Calculated properties

LDA run on In3Ga2N5 in I-4m2 (remark: doubtful: it includes the strain energy of another functional's geometry) finished: formation energy per atom = -0.52 eV per atom
PET-OMAD-S (machine-learned potential) run on Ge4SnSe2Te3 in #160 finished: formation energy per atom = -0.18 eV per atom
r²SCAN+rVV10 run on IrGa2Al6 in #189 finished: formation energy per atom = -0.27 eV per atom
PBEsol run on Ti8Ir3Ag in #123 finished: formation energy per atom = -0.56 eV per atom
r2SCAN run on NiInSn in #160 finished: formation energy per atom = 0.12 eV per atom
MACE-MPA-0 (machine-learned potential) run on VPtPdCu in F-43m finished: formation energy per atom = -0.22 eV per atom
PBEsol run on Sn2Ge2SeTe3 in #65 finished: formation energy per atom = -0.20 eV per atom
PET-OMat-S+D3(BJ) (machine-learned potential) run on Cs4Ca4AsPSb2 in #40 finished: formation energy per atom = -0.84 eV per atom
SOGGA11 run on Cd4Pd6SnPb in C2/m (remark: doubtful: it includes the strain energy of another functional's geometry) finished: formation energy per atom = -0.37 eV per atom
PET-OMAD-S (machine-learned potential) run on Mg4IrPtAl2 in #187 finished: formation energy per atom = -0.59 eV per atom
rMS-RPBEl run on Mg2SnS2Te in I4/mmm finished: formation energy per atom = -0.77 eV per atom
r2SCAN run on Ir3B2 in #74 finished: formation energy per atom = -0.23 eV per atom
OFR2 run on Cd2ZnS2Se in I4mm finished: formation energy per atom = -0.57 eV per atom
r²SCAN+SOC run on Ti2BAs in #63 finished: formation energy per atom = -0.82 eV per atom
LDA run on SnGeSeTe in #160 finished: formation energy per atom = -0.21 eV per atom
PBEsol run on Ti8AsP3Sb4 in #139 finished: formation energy per atom = -0.61 eV per atom
WC run on Au6In in #148 (remark: doubtful: it includes the strain energy of another functional's geometry) finished: formation energy per atom = -0.02 eV per atom
LDA run on BaSrZr2O6 in #121 (remark: doubtful: it includes the strain energy of another functional's geometry) finished: formation energy per atom = -3.67 eV per atom
PBEsol run on Ti2TaCo in I4/mmm finished: formation energy per atom = -0.16 eV per atom
PET-OMat-S (machine-learned potential) run on B4P2AsSb in P3m1 finished: formation energy per atom = 0.01 eV per atom
r2SCAN run on Ga7NP3As3 in #160 finished: formation energy per atom = -0.37 eV per atom
mBEEF run on Ba2SrScTi2O9 in #164 finished: formation energy per atom = -3.31 eV per atom
r²SCAN+D3(BJ) run on C14H10Al2Cl4O4 in #2 finished: formation energy per atom = -0.68 eV per atom
LDA run on Ta4ZnGaC2 in #187 (remark: doubtful: it includes the strain energy of another functional's geometry) finished: formation energy per atom = -0.50 eV per atom